Calculations on the etch step CHF3(g) → CF2 (near the surface, with no covalent bond to it) + F (on 1 Sn) + H (on 1 O) (CHF3 breaking its C-F bond) on clean rutile SnO2(110) surface (simulation cell of 1.29 nm²) with HSE06-D3(BJ)//r²SCAN+rVV10 (remark: not checked against measurements; sensitive to the slab's thickness; the product is barely a minimum) yield an energy of reaction (infinitely separated reactants to product) of 0.08 eV.

With optB88-vdW//rev-vdW-DF2, we obtain for the reaction CH3N* → CH2N* + H* on N/Ti-terminated TiN(100) (remark: not checked against measurements) an energy change of the surface reaction, each species adsorbed on its own of 0.72 eV.

With r²SCAN+rVV10//rev-vdW-DF2, we obtain for SiH2I(ads) → SiH2(ads) + I(ads) on TiSi(210) (Si termination, b < c < a setting) (remark: not checked against measurements) an energy change of the surface reaction, each species adsorbed on its own of -0.07 eV.

With RPBE//r²SCAN+rVV10, we obtain for the etch step (*Si)2(*SiI)SiI + I2(g) → (*Si)(*SiI)SiI2 + *SiI (I2 breaking the Si-Si back bond) on iodine-passivated Si(100)-2×1 surface with one iodine atom on each dimer atom (simulation cell of 1.18 nm²) (remark: not checked against measurements; a ligand bridges two atoms, which the equation doesn't show; includes the strain of a crowded layer) an energy of reaction (infinitely separated reactants to product) of 3.97 eV.

Calculations on the reaction C6H6* → cyclo[CCHCHCHCHCH]* + H* on Si-terminated C54-TiSi2(111) with RPBE//rev-vdW-DF2 (remark: not checked against measurements) yield an energy change of the surface reaction, each species adsorbed on its own of 0.34 eV.

Calculations on breakdown of CCHCH(O)CCC already adsorbed on ruthenium (10-11) into CCCCHO* and CHC* with optB88-vdW//rev-vdW-DF2 (remark: not checked against measurements) yield an energy change of the surface reaction, each species adsorbed on its own of -0.64 eV.

Calculations on the reaction [C2H3O2]* + MoOF4 → F* + [C2H3O2]MoOF3 at a full inhibitor layer of acetic acid (bound by AcOH + NH2* → C2H3O2* + NH3; 4.3 per nm²) on a-Si3N4 slab terminated by NH2 (4.3 nm⁻²) and NH (4.3 nm⁻²) (A = 1.16 nm² per cell) with rev-vdW-DF2//r²SCAN+rVV10 (remark: not checked against measurements; its edge-sharing tetrahedra may be unusually reactive; its electronic state is in doubt; one patch of a glass that a learned potential made; the by-product is still bonded; the slab has a lower form) yield an energy of the byproduct-bound intermediate relative to the separated reactants of 0.60 eV.

Calculations on the reaction H* + H* → H2(g) (recombinative desorption) at the two atoms of one dimer (Ge-H and Ge-H) on H-covered Ge(001)-2×1 (A = 2.56 nm² per surface cell) with HSE06-D3(BJ)//r²SCAN+rVV10 (remark: not checked against measurements) yield an overall reaction energy, products separated of 1.40 eV, a reaction energy to the adsorbed products, before desorption of 1.32 eV and an energy required to desorb the gaseous product of 0.08 eV.